Simulation summary

r²SCAN predicts that FeZn<sub>3</sub> (space group Pm-3m) has a largest atomic moment of 2.55 μB, a magnetisation of 0.50 T, a size of the spin polarisation at Fermi level of 26 % and a lead of parallel spins over the best other order of 39 meV per magnetic atom. r²SCAN+rVV10 predicts that AcPtSb (space group F-43m) has a density of 10.53 g/cm³, an energy above competing phases of 166 meV/atom and a cohesive energy of 5.40 eV/atom. GGA-PBE predicts that ErIrGe (space group Pnma) has an energy of formation of -0.9 eV/atom. r²SCAN predicts that Ca<sub>3</sub>Al<sub>6</sub>(BO<sub>3</sub>)<sub>8</sub> (space group R3) has a net moment of 0.0 μB/atom. r²SCAN predicts that ThMnSiN (space group P4/nmm) has a net moment of 0.0 μB/atom. HSE predicts that Mg2TeS (space group I-42d) has a theoretical band gap of 3.4 eV. r²SCAN+U gives Y<sub>5</sub>Fe<sub>2</sub>O<sub>12</sub> (space group C2) a volume of 13 Å³/atom. r²SCAN0 predicts that K3AcBr6 (space group C2/m) has a net moment of 0.0 μB/atom. r²SCAN+U gives MnV2O7 (space group R-3) a density of 2.95 g/cm³ and an energy above competing phases of 8 meV/atom. GGA-PBE gives Na2WO4 (space group P2/c) a density of 4.50 g/cm³, an energy above competing phases of 108 meV/atom and a cohesive energy of 5.36 eV/atom. r²SCAN+U gives NaTi<sub>2</sub>VO<sub>6</sub> (space group C2/m) (element: Na) a mean voltage of taking out all its Na of 2.51 V. HSEsol predicts that Cs<sub>2</sub>Ba<sub>3</sub>SiCl<sub>4</sub> (space group Immm) has a volume of 37 Å³/atom. r²SCAN predicts that MnFeSi<sub>3</sub> (space group Pcc2) has a density of 5.36 g/cm³, an energy above competing phases of 181 meV/atom and a cohesive energy of 4.50 eV/atom. GGA-PBE gives FeTeI<sub>7</sub> (space group R3m) a net moment of 0.0 μB/atom. r²SCAN gives SrEuNi<sub>4</sub>P<sub>4</sub> (space group P4/mmm) a shear modulus of 52 GPa and a Young's modulus of 131 GPa. r²SCAN predicts that CoB (cobalt monoboride) (space group Pnma) has a density of 7.67 g/cm³, an energy above competing phases of -136 meV/atom, a cohesive energy of 5.75 eV/atom and a states at Fermi level of 0.11 per eV per atom. When CoB (Pnma) is measured, the density is 7.25 g/cm³ (orthorhombic). r²SCAN gives Ga<sub>2</sub>GeSe (space group P-4m2) a volume of 24 Å³/atom. r²SCAN predicts that ZnMnO<sub>2</sub> (space group Pna2<sub>1</sub>) has a volume of 12 Å³/atom. r²SCAN gives LiPrS<sub>2</sub> (space group I4<sub>1</sub>/amd) (remark: 4f moments left out) a net moment of 0.0 μB/atom. rev-vdW-DF2 gives Ta2TeSe3 (space group R3m) a volume of 23 Å³/atom. GGA-PBE predicts that cubic dipotassium hexafluoromanganate has a density of 2.79 g/cm³, an energy above competing phases of -55 meV/atom and a cohesive energy of 4.11 eV/atom. Measurements on it find a density of 2.891 g/cm³ (cubic, K2PtCl6 type, X-ray diffraction). r²SCAN+rVV10 gives SrPdS<sub>2</sub> (space group Cmcm) an energy of formation of -1.4 eV/atom. GGA-PBE gives LiNi<sub>3</sub>B<sub>2</sub> (space group Cccm) a net moment of 0.0 μB/atom. LDA predicts that UNiSi (space group Pnma) (compare: mixture) has a theoretical band gap in LDA of 0.00 eV. HSE predicts that CaHf3S6F2 (space group R-3m) has a theoretical band gap of 2.0 eV. GGA-PBE predicts that Rh<sub>3</sub>Sn<sub>2</sub> (space group P-6m2) has a density of 9.89 g/cm³, an energy above competing phases of 114 meV/atom, a cohesive energy of 4.97 eV/atom and a states at Fermi level of 0.94 per eV per atom. r²SCAN+rVV10 predicts that NaAlS<sub>2</sub> (space group Pna2<sub>1</sub>) has a density of 2.13 g/cm³, an energy above competing phases of 14 meV/atom and a cohesive energy of 4.16 eV/atom. HSE predicts that K2Ti(BO3)2 (space group R-3m) has a theoretical least direct gap of 3.61 eV. r²SCAN gives La<sub>3</sub>Ti<sub>2</sub>N<sub>5</sub>Cl<sub>2</sub> (space group I4/mmm) a net moment of 0.0 μB/atom. r²SCAN predicts that Si3ON3H (space group Cc) has a net moment of 0.0 μB/atom. an optimally tuned hybrid (PBE-based, with a spin-orbit correction) predicts that GaAl(BO3)2 (space group R-3) has a theoretical excess of the least direct gap over the band gap, by the optimally tuned hybrid of 0.00 eV. r²SCAN gives hexagonal Pr-Co-Ni compound PrCo4Ni (space group P-6m2) an energy of formation of 0.0 eV/atom.